First-principles data

rhombohedral PbSb2Te4 [#166] by r2SCAN+rVV10 => unit-cell parameter a 4.367 angstrom, c-axis lattice parameter 42.40 angstrom [lab value: a = 4.351, c = 41.712 Å (trigonal)]
trigonal Ge2Sc2Te5 [#164] by rev-vdW-DF2 => unit-cell parameter a 4.168 angstrom, c-axis lattice parameter 17.07 angstrom
Li2NbAsO6 [R3] by PBE => unit-cell parameter a 5.098 angstrom, c-axis lattice parameter 14.24 angstrom
A15 Cr3Si, Ga substitutional on Si, 1 in 8 by PBEsol => unit-cell parameter a 4.474 angstrom, average distance from the dopant site to its 12 nearest neighbors 2.525 angstrom, change in average atomic volume 0.559 %
zinc blende CdSe [#216] by r²SCAN => unit-cell parameter a 6.138 angstrom, crystallographic density Dx 5.497 g/cm3, average nearest-neighbour interatomic distance 2.658 angstrom, average distance from Se to its 4 nearest neighbors 2.658 angstrom [lab value: a = 6.05 Å (sphalerite, 298 K), density = 5.674 g/cm³ (sphalerite)]
Mg4ZnO5 [C2/m] by PBEsol => unit-cell parameter a 9.904 angstrom, cell length b 2.990 angstrom, c-axis lattice parameter 7.314 angstrom, crystallographic density Dx 4.275 g/cm3, average nearest-neighbour interatomic distance 2.103 angstrom, angle between the a and c axes of the conventional cell 119.5 degrees
rhombohedral PtRh [#166] by PBEsol => unit-cell parameter a 2.729 angstrom, c-axis lattice parameter 13.28 angstrom, crystallographic density Dx 17.33 g/cm3, average nearest-neighbour interatomic distance 2.717 angstrom, minimum interatomic distance 2.717 angstrom
tetragonal Al2Ru [#123], Sn substitutional on Al, 1 in 16 by PBEsol => unit-cell parameter a 4.208 angstrom, c-axis lattice parameter 2.850 angstrom, average distance from the dopant site to its 10 nearest neighbors 2.835 angstrom, change in average atomic volume 1.693 %
HfTi3Si8 [C222], V substituting for Ti (site 2 of 2), 1 in 6 by LDA => unit-cell parameter a 8.189 angstrom, cell length b 8.508 angstrom, c-axis lattice parameter 4.768 angstrom, average distance from the dopant site to its 10 nearest neighbors 2.634 angstrom, change in average atomic volume -1.261 %
FeRu3, (0001) surface slab, about 8 Å thick by PBEsol (remark: doubtful) => unit-cell parameter a 5.274 angstrom, average nearest-neighbour interatomic distance 2.488 angstrom, thickness between the outermost atoms 6.137 angstrom
SiP, sheet by r²SCAN => unit-cell parameter a 3.520 angstrom, cell length b 20.47 angstrom, thickness between the outermost atoms 4.665 angstrom
trigonal CdSSeZn [#156] by PBEsol => unit-cell parameter a 4.047 angstrom, c-axis lattice parameter 6.649 angstrom